Simulation summary

When the neutral complex [Ta(C2H4NO2)(OH)4] in water (octahedral, singlet, ligand bound by 1 O on N and 1 carbonyl O, protonated at amide N; ligand, in any protonation state: acetohydroxamate) is calculated with B3LYP-D4/C-PCM with 12 explicit outer waters, the mean bond length from Ta to the ligand's O on N is 2.101 Å, the mean bond length from Ta to the ligand's carbonyl O is 2.199 Å, the mean bond length from Ta to hydroxide is 1.950 Å, the number of hydrogen bonds donated to the outer waters is 4 and the number of hydrogen bonds accepted from the outer waters is 5.